We ran SCAN+rVV10 on fluorite-type CoSi2 in Fm-3m (+2% biaxial strain in the (111) plane, other dimensions held) and found that its mean density of states in a window of roughly ±0.2 eV centred on EF is 0.338 states/eV per atom, its Fermi-surface average of vF is 7.605 10⁵ m/s, its elastic strain energy is 13.83 meV per atom and its average in-plane normal stress (+ tensile, − compressive) is 8.274 GPa. We ran PBEsol+SOC on FeGaGe in F-43m and found that its mean density of states in a window of roughly ±0.2 eV centred on EF is 0.848 states/eV per atom. We ran HSE06 on HfZr2Ru3 in P4/mmm (uniaxially strained by -3% along [001]) and found that its mean density of states in a window of roughly ±0.2 eV centred on EF is 0.193 states/eV per atom, its elastic strain energy is 18.62 meV per atom and its applied uniaxial stress (σ > 0 for tension) is -11.76 GPa. When MgNbI4 in R-3m (on the lattice of MgVI4) is calculated with rVV10, the mean density of states in a window of roughly ±0.2 eV centred on EF is 0.657 states/eV per atom.